DFT results

Q: What does PBEsol give for Li substituting for Au (site 2 of 2) in MgAu6Ag (space group P-6m2) (1 in 18)?
A: The mean density of states in a window of roughly ±0.4 eV centred on E$_{F}$ is 0.294 states/eV per atom.

Q: What does rev-vdW-DF2 give for the neutral point defect Vac$_{\mathrm{V}}$ (site 1 of 2) in C$_{6}$Ta$_{2}$V$_{3}$W (space group C2/m, monoclinic) (24-atom cell)?
A: The mean density of states in a window of roughly ±0.4 eV centred on E$_{F}$ is 0.449 states/eV per atom.

Q: What does r²SCAN give for the point defect Mn$_{\mathrm{Sc}}$ in Al$_{2}$ScSi$_{2}$ (space group P$\bar{3}$m1, trigonal) (7.14% Mn) (remark: doubtful: the k-mesh, or the interpolation on it, may be too coarse)?
A: The mean density of states in a window of roughly ±0.4 eV centred on E$_{F}$ is 0.326 states/eV per atom.

Task: estimate the r2SCAN+SOC result for the point defect I$_{\mathrm{Se}}$ in Se$_{4}$SnY$_{5}$ (space group I4/m, tetragonal) (1 in 12).
Answer: mean density of states in a window of roughly ±0.4 eV centred on E$_{F}$ 0.422 states/eV per atom

Q: What does HISS give for the point defect W$_{\mathrm{Ru}}$ in modified-fluorite ruthenia (1 in 8)?
A: The mean density of states in a window of roughly ±0.4 eV centred on E$_{F}$ is 0.296 states/eV per atom.

Q: What does r2SCAN+SOC give for the neutral point defect V$_{\mathrm{La}}$ in AlLa$_{2}$Ni$_{4}$P$_{3}$ (space group P$\bar{4}$m2, tetragonal) (30-atom cell)?
A: The mean density of states in a window of roughly ±0.4 eV centred on E$_{F}$ is 0.580 states/eV per atom.

Q: What does vdW-DF3-opt1 give for the point defect In$_{\mathrm{Mg}}$ in Cu$_{2}$MgZn$_{4}$ (space group I4/mmm, tetragonal) (1 in 4)?
A: The mean density of states in a window of roughly ±0.4 eV centred on E$_{F}$ is 0.299 states/eV per atom.

Q: What does PBEsol give for the neutral point defect Se$_{\mathrm{S}}$ (next to 6 Cd) in Cd$_{7}$S$_{2}$Se$_{6}$Sn (space group P1, triclinic) (32-atom cell)?
A: The mean density of states in a window of roughly ±0.4 eV centred on E$_{F}$ is 0.136 states/eV per atom.

Task: estimate the LDA result for the point defect Sn$_{\mathrm{Ti}}$ (site 3 of 4) in C$_{2}$HfN$_{3}$Ti$_{4}$ (space group R3m, rhombohedral) (1 in 16).
Answer: mean density of states in a window of roughly ±0.4 eV centred on E$_{F}$ 0.340 states/eV per atom

Q: What does r²SCAN give for the neutral point defect V$_{\mathrm{Pd}}$ in InPd$_{2}$Yb$_{2}$ (space group P4/mbm, tetragonal) (40-atom cell) (remark: doubtful: the average over energy may be far from the value at the Fermi level itself, and can even change the other way)?
A: The mean density of states in a window of roughly ±0.4 eV centred on E$_{F}$ is 5.121 states/eV per atom.

Q: What does OFR2 give for the neutral point defect Mg$_{\mathrm{i}}$ in CaMg$_{6}$Y$_{2}$ (space group P$\bar{3}$1m, trigonal) (54-atom cell)?
A: The mean density of states in a window of roughly ±0.4 eV centred on E$_{F}$ is 0.838 states/eV per atom.

Task: estimate the r2SCAN+SOC result for a neutral C vacancy in Ti3TaC (space group C2/m) (30-atom cell).
Answer: mean density of states in a window of roughly ±0.4 eV centred on E$_{F}$ 0.955 states/eV per atom

Task: estimate the r2SCAN+D3(BJ)-ATM result for the neutral point defect Pd$_{\mathrm{Ge}}$ (site 2 of 3) in Ge$_{4}$Pd$_{3}$RhY$_{2}$ (space group P$\bar{4}$m2, tetragonal) (40-atom cell).
Answer: mean density of states in a window of roughly ±0.4 eV centred on E$_{F}$ 0.470 states/eV per atom

Task: estimate the PBEsol result for the point defect Hf$_{\mathrm{Ti}}$ in Ni$_{7}$Ti (space group Fm$\bar{3}$m, cubic) (1 in 4).
Answer: mean density of states in a window of roughly ±0.4 eV centred on E$_{F}$ 1.339 states/eV per atom, spin polarisation of the electronic states near the Fermi level -22.84 %, total spin moment m$_{s}$ of the cell 6.491 μB and largest atomic spin magnetic moment 0.416 μB

Task: estimate the SG4 result for the neutral point defect Ni$_{\mathrm{Pt}}$ in HfNiPtZn (space group I$\bar{4}$m2, tetragonal) (32-atom cell).
Answer: mean density of states in a window of roughly ±0.4 eV centred on E$_{F}$ 0.502 states/eV per atom

Q: What does rev-vdW-DF2 give for the point defect Nb$_{\mathrm{Ti}}$ in epsilon-dititanium nitride (space group P4$_{2}$/mnm, tetragonal) (1 in 16)?
A: The mean density of states in a window of roughly ±0.4 eV centred on E$_{F}$ is 0.516 states/eV per atom.

Q: What does r²SCAN give for the point defect In$_{\mathrm{Si}}$ (site 8 of 8) in Hf$_{3}$Si$_{8}$Ti$_{3}$W$_{2}$ (space group Pm, monoclinic) (1 in 16) (remark: doubtful: the cells may differ in a second way, such as a distortion that only some of them made, so their differences needn't come from the stated change)?
A: The mean density of states in a window of roughly ±0.4 eV centred on E$_{F}$ is 0.445 states/eV per atom.

Q: What does r2SCAN-L give for AlO$_{4}$W (space group Cmmm, orthorhombic)?
A: The mean density of states in a window of roughly ±0.4 eV centred on E$_{F}$ is 0.183 states/eV per atom.

Q: What does r²SCAN give for the point defect H$_{\mathrm{N}}$ (next to 3 Hf and 3 Zr) in Hf$_{2}$N$_{2}$Zr (space group R3m, rhombohedral) (1 in 14)?
A: The mean density of states in a window of roughly ±0.4 eV centred on E$_{F}$ is 0.388 states/eV per atom.

Task: estimate the r²SCAN result for IrMg$_{4}$RhSn$_{2}$ (space group P$\bar{6}$m2, hexagonal).
Answer: mean density of states in a window of roughly ±0.4 eV centred on E$_{F}$ 0.380 states/eV per atom

Q: What does HISS give for the point defect Mn$_{\mathrm{Mo}}$ in MoTa$_{5}$ (space group P$\bar{3}$m1, trigonal) (1 in 6)?
A: The mean density of states in a window of roughly ±0.4 eV centred on E$_{F}$ is 0.807 states/eV per atom.

Q: What does SCAN+rVV10 give for the point defect As$_{\mathrm{Se}}$ (site 2 of 3) in MoSe$_{3}$TeZr (space group P3m1, trigonal) (1 in 12)?
A: The mean density of states in a window of roughly ±0.4 eV centred on E$_{F}$ is 0.475 states/eV per atom.

Task: estimate the r2SCAN+rVV10 result for the point defect P$_{\mathrm{S}}$ in 2H-niobium(IV) sulfide (25% P).
Answer: mean density of states in a window of roughly ±0.4 eV centred on E$_{F}$ 0.492 states/eV per atom

Task: estimate the PBEsol result for HfCo2NiSi5 (space group P3m1).
Answer: mean density of states in a window of roughly ±0.4 eV centred on E$_{F}$ 0.381 states/eV per atom